Be on the Al site neighboring Sc on the Al site in w-aluminum nitride (charge 0, C1 symmetry, atom: the defect's Be, with 3 N as neighbours) was studied in PBEsol at r2SCAN's lattice, where its highest local vibrational mode (LVM) frequency with only this atom allowed to move equals 669 cm-1. Within r2SCAN, a N substitutional neighboring a N substitutional in C (carbon) [Fd-3m] (charge 0, D3d symmetry, atom: the other of the defect's two N, with 3 C as neighbours) is found to have a highest local vibrational mode (LVM) frequency with only this atom allowed to move of 1009 cm-1, a middle principal Einstein frequency of the atom with the rest of the lattice held fixed of 997 cm-1 and a single-atom vibrational frequency in the softest direction with all other atoms frozen of 760 cm-1. B on the Mg site neighboring N on the O site in MgO (magnesium oxide) [Fm-3m] (charge 0, Cs symmetry, atom: the defect's N, with 1 B, 5 Mg and 2 O as neighbours) was studied in r2SCAN, where its highest local vibrational mode (LVM) frequency with only this atom allowed to move equals 882 cm-1, its middle principal Einstein frequency of the atom with the rest of the lattice held fixed equals 590 cm-1 and its single-atom vibrational frequency in the softest direction with all other atoms frozen equals 523 cm-1. Al on the Zn site neighboring N on the Te site in cubic zinc telluride (charge 0, C3v symmetry, atom: the defect's N, with 1 Al and 3 Zn as neighbours) was studied in r2SCAN (remark: further local modes may be missing), where its highest local vibrational mode (LVM) frequency with only this atom allowed to move equals 575 cm-1, its middle principal Einstein frequency of the atom with the rest of the lattice held fixed equals 432 cm-1 and its single-atom vibrational frequency in the softest direction with all other atoms frozen equals 432 cm-1. Sc on the Si site neighboring a Si-on-C antisite in 4H-silicon carbide [P6₃mc] (4H polytype, charge +4, Cs symmetry, atom: the defect's Si, with 4 C, 1 Sc and 3 Si as neighbours) was studied in r2SCAN (remark: further local modes may be missing), where its highest local vibrational mode (LVM) frequency with only this atom allowed to move equals 574 cm-1, its middle principal Einstein frequency of the atom with the rest of the lattice held fixed equals 538 cm-1 and its single-atom vibrational frequency in the softest direction with all other atoms frozen equals 475 cm-1. Within r2SCAN, Si on the Hf site neighboring a native O interstitial in ferroelectric orthorhombic hafnium oxide (charge +1, C1 symmetry, atom: the defect's Si, with 6 O as neighbours) is found to have a highest local vibrational mode (LVM) frequency with only this atom allowed to move of 590 cm-1, a middle principal Einstein frequency of the atom with the rest of the lattice held fixed of 477 cm-1 and a single-atom vibrational frequency in the softest direction with all other atoms frozen of 421 cm-1. An Al substitutional neighboring an interstitial O atom in diamond-cubic germanium [Fd-3m] (at the measured lattice, charge -1, Cs symmetry, atom: the defect's O, with 1 Al and 1 Ge as neighbours) was studied in r2SCAN, where its highest local vibrational mode (LVM) frequency with only this atom allowed to move equals 867 cm-1, its middle principal Einstein frequency of the atom with the rest of the lattice held fixed equals 345 cm-1 and its single-atom vibrational frequency in the softest direction with all other atoms frozen equals 128 cm-1. Within RPBE, C on the N site neighboring Mg on the B site in h-boron nitride (at the measured lattice, charge 0, C1 symmetry, atom: the defect's C, with 2 B and 1 Mg as neighbours) is found to have a highest local vibrational mode (LVM) frequency with only this atom allowed to move of 1090 cm-1. Within r2SCAN, B on the Be site neighboring F on the O site in bromellite (beryllium oxide) (charge -1, C1 symmetry, atom: the defect's B, with 2 O and 2 Be as neighbours) is found to have a highest local vibrational mode (LVM) frequency with only this atom allowed to move of 872 cm-1, a middle principal Einstein frequency of the atom with the rest of the lattice held fixed of 640 cm-1 and a single-atom vibrational frequency in the softest direction with all other atoms frozen of 537 cm-1. An interstitial H atom neighboring an interstitial H atom in rhombohedral lanthanum aluminate [R-3c] (charge +2, Ci symmetry, atom: one of the defect's two H, with 1 O and 2 La as neighbours) was studied in r2SCAN, where its highest local vibrational mode (LVM) frequency with only this atom allowed to move equals 3316 cm-1, its middle principal Einstein frequency of the atom with the rest of the lattice held fixed equals 1132 cm-1 and its single-atom vibrational frequency in the softest direction with all other atoms frozen equals 707 cm-1. Within r2SCAN, a missing Sb atom neighboring an interstitial H atom in zinc-blende gallium antimonide [F-43m] (charge 0, Cs symmetry, atom: the defect's H, with 1 Ga as neighbours) is found to have a highest local vibrational mode (LVM) frequency with only this atom allowed to move of 1811 cm-1, a middle principal Einstein frequency of the atom with the rest of the lattice held fixed of 478 cm-1 and a single-atom vibrational frequency in the softest direction with all other atoms frozen of 473 cm-1. Within r2SCAN, Ga on the In site neighboring N on the O site in bixbyite indium oxide [Ia-3] (charge +3, C1 symmetry, atom: the defect's N, with 1 O and 1 Ga as neighbours) is found to have a highest local vibrational mode (LVM) frequency with only this atom allowed to move of 1043 cm-1, a middle principal Einstein frequency of the atom with the rest of the lattice held fixed of 374 cm-1 and a single-atom vibrational frequency in the softest direction with all other atoms frozen of 211 cm-1. Within r2SCAN, B on the Ga site neighboring an interstitial H atom in ZB gallium arsenide (charge -1, C3v symmetry, atom: the defect's B, with 1 H and 3 As as neighbours) is found to have a highest local vibrational mode (LVM) frequency with only this atom allowed to move of 768 cm-1, a middle principal Einstein frequency of the atom with the rest of the lattice held fixed of 529 cm-1 and a single-atom vibrational frequency in the softest direction with all other atoms frozen of 529 cm-1. S on Si's site next to interstitial C in diamond cubic Si [Fd-3m] (charge +1, Cs symmetry, atom: the defect's C, with 1 S and 2 Si as neighbours) was studied in r2SCAN, where its highest local vibrational mode (LVM) frequency with only this atom allowed to move equals 769 cm-1, its middle principal Einstein frequency of the atom with the rest of the lattice held fixed equals 710 cm-1 and its single-atom vibrational frequency in the softest direction with all other atoms frozen equals 332 cm-1. Within r2SCAN, Ca on the Al site neighboring N on the O site in α-alumina (charge 0, C1 symmetry, atom: the defect's N, with 1 O, 3 Al and 1 Ca as neighbours) is found to have a highest local vibrational mode (LVM) frequency with only this atom allowed to move of 766 cm-1, a middle principal Einstein frequency of the atom with the rest of the lattice held fixed of 678 cm-1 and a single-atom vibrational frequency in the softest direction with all other atoms frozen of 655 cm-1. Within RPBE at r2SCAN's lattice, F on N's site next to Mn on Ga's site in wurtzite GaN [P63mc] (charge +1, Cs symmetry, atom: the defect's F, with 3 Ga and 1 Mn as neighbours) is found to have a highest local vibrational mode (LVM) frequency with only this atom allowed to move of 261 cm-1. Within r2SCAN, O on the P site in zinc-blende indium phosphide (charge +1, Td symmetry, atom: the defect's O, with 4 In as neighbours) is found to have a highest local vibrational mode (LVM) frequency with only this atom allowed to move of 271 cm-1, a middle principal Einstein frequency of the atom with the rest of the lattice held fixed of 270 cm-1 and a single-atom vibrational frequency in the softest direction with all other atoms frozen of 270 cm-1. In on Zn's site next to N on Se's site in zinc-blende ZnSe [F-43m] (charge 0, C3v symmetry, atom: the defect's N, with 3 Zn and 1 In as neighbours) was studied in r2SCAN, where its highest local vibrational mode (LVM) frequency with only this atom allowed to move equals 528 cm-1, its middle principal Einstein frequency of the atom with the rest of the lattice held fixed equals 495 cm-1 and its single-atom vibrational frequency in the softest direction with all other atoms frozen equals 495 cm-1. Ag on the Zn site neighboring Na on the Zn site in wurtzite zinc oxide [P6₃mc] (charge -1, Cs symmetry, atom: the defect's Na, with 4 O as neighbours) was studied in r2SCAN, where its highest local vibrational mode (LVM) frequency with only this atom allowed to move equals 293 cm-1, its middle principal Einstein frequency of the atom with the rest of the lattice held fixed equals 280 cm-1 and its single-atom vibrational frequency in the softest direction with all other atoms frozen equals 267 cm-1. Within r2SCAN, Y on the Ti site neighboring an interstitial H atom in anatase (titanium dioxide) (charge 0, C1 but nearly Cs symmetry, atom: the defect's H, with 1 O as neighbours) is found to have a highest local vibrational mode (LVM) frequency with only this atom allowed to move of 3532 cm-1, a middle principal Einstein frequency of the atom with the rest of the lattice held fixed of 902 cm-1 and a single-atom vibrational frequency in the softest direction with all other atoms frozen of 653 cm-1. A missing Ti atom neighboring an interstitial H atom in antiferrodistortive strontium titanate (charge -3, C1 but nearly Cs symmetry, atom: the defect's H, with 1 O as neighbours) was studied in r2SCAN (remark: the perfect host has unstable modes in r2SCAN), where its highest local vibrational mode (LVM) frequency with only this atom allowed to move equals 3506 cm-1, its middle principal Einstein frequency of the atom with the rest of the lattice held fixed equals 630 cm-1 and its single-atom vibrational frequency in the softest direction with all other atoms frozen equals 623 cm-1. Al on Sc's site next to Zr on Sc's site in cubic Sc2O3 [Ia-3] (charge -1, C1 symmetry, atom: the defect's Al, with 6 O as neighbours) was studied in PBEsol at r2SCAN's lattice, where its highest single-atom vibrational wavenumber in a 80-site cell with one k-point and all other atoms frozen equals 419 cm-1. Within r2SCAN, C on the O site neighboring La on the Zr site in HfZrO₄ (HZO) [Pc] (polar orthorhombic phase, Hf and Zr in alternate (001) planes, charge -1, at a 4-fold site of O, C1 symmetry, atom: the defect's C, with 1 O, 2 Hf, 1 Zr and 1 La as neighbours) is found to have a highest local vibrational mode (LVM) frequency with only this atom allowed to move of 828 cm-1, a middle principal Einstein frequency of the atom with the rest of the lattice held fixed of 594 cm-1 and a single-atom vibrational frequency in the softest direction with all other atoms frozen of 514 cm-1. C on S's site next to F on S's site in 2H-MoS2 [P63/mmc] (2H polytype, at the measured lattice, charge -1, Cs symmetry, atom: the defect's F, with 3 Mo and 1 C as neighbours) was studied in r2SCAN, where its highest local vibrational mode (LVM) frequency with only this atom allowed to move equals 372 cm-1, its middle principal Einstein frequency of the atom with the rest of the lattice held fixed equals 203 cm-1 and its single-atom vibrational frequency in the softest direction with all other atoms frozen equals 196 cm-1.